Computed values

rev-vdW-DF2 run on CHCF2 adsorbed on the Ir(111) surface (remark: this method missed its lab check) finished: E_form (ref. CH4(g), HF(g), H2(g)) = 2.64 eV
transition-state theory on optB88-vdW//r2SCAN+rVV10 run on hydroxylated m-ZrO2(-111) with 4.5 bridging OH/nm², reaction O-H* + Ru(EtCp)2 → O-Ru(EtCp)* + EtCpH (Ru(EtCp)2 = bis(ethylcyclopentadienyl)ruthenium) at a full inhibitor layer of butanethiol (bound by BuSH + OH* → C4H9S* + H2O; 3.0 per nm²), 1.33 nm² cell, gas at 10 Pa (remark: not checked against measurements; from a constrained structure, not a true saddle; with estimated vibrations) finished: log10 of the forward rate constant from the adsorbed state (s⁻¹) at 250 °C = -21.2